Calculated properties

With HSE, we obtain for Ta3O7F in Cmmm a theoretical minimum direct band gap of 4.452 eV.